Formula; Space group; Functional; Calculated band-gap energy [eV]
InGa3PBi3; #25; HSE06; 0.00